gaseous CoCl3, name: cobalt trichloride by ωB97M-V//ωB97X-D3(BJ) (remark: not checked against measurements; not a one-electron transition, so may not be a spectrum's first strong band) → vertical detachment energy of the anion 5.04 eV